DFT results

an O vacancy with added H and OH near the interface of SiO2 on Si(001) (model 2) (0.8 Å from interface 1 on the Si side) was studied in hybrid DFT (HSE06) (remark: one site in one model; shallow levels aren't counted; a lower structure may be missing), where its stable charge state throughout the Si band gap equals 0.00 e.

a regular Si atom (as a self-trapping site) near the interface of La-doped HfO2/SiO2 on Si(001) (1.6 Å into the amorphous SiO2 from interface 2, the first interface of SiO2 with HfO2, at a site bonded to 4 O) was studied in hybrid DFT (HSE06) (remark: one site in one model; shallow levels aren't counted), where its stable charge state throughout the Si band gap equals 0.00 e.

Within hybrid DFT (HSE06), an N dangling bond (backed by two Si) with S in place of the N near the interface of Si3N4 on Si(001) (at a depth of 4.1 Å in amorphous Si3N4 from interface 2) (remark: one site in one model; shallow levels aren't counted) is found to have a stable charge state throughout the Si band gap of 0.00 e.

near-interfacial oxygen vacancy in the Si4O5N2/Si(001) system (at a depth of 1.5 Å in amorphous Si4O5N2 from interface 1) was studied in HISS (remark: one site in one model; shallow levels aren't counted), where its stable charge state throughout the Si band gap equals 0.00 e.